| formula | space group | functional | remark | result |
|---|---|---|---|---|
| MnRuZn$_2$ intermetallic | I4/mmm | r2SCAN + spin-orbit coupling | - | magnetic anisotropy constant K 2.47 MJ/m³; magnetocrystalline anisotropy (MCA) 0.84 meV per magnetic atom; magnetocrystalline anisotropy field μ₀H_A 6.4 T; magnetic hardness parameter κ 1.83; upper limit of the energy product 185 kJ/m³; spin magnetization 0.96 T |
| Ta$_6$MnFe$_5$ intermetallic | Immm | r2SCAN meta-GGA | metallic, and in good metals electrons carry most of the heat | bulk-to-shear modulus ratio 2.53; longitudinal acoustic velocity 4.93 km/s; shear wave velocity 2.51 km/s; average sound velocity 2.81 km/s; θ$_D$ 345 K; minimum phonon thermal conductivity 0.94 W/m·K |
| V$_6$Ru$_5$Pt intermetallic | Cmmm | r2SCAN meta-GGA | - | mean V Bader volume 9.4 Å3; mean Ru Bader volume 17.7 Å3; mean Pt Bader volume 19.8 Å3 |
| RbLaPo2 | R-3m | r2SCAN meta-GGA | - | r²SCAN energy gap without spin-orbit interaction 1.75 eV |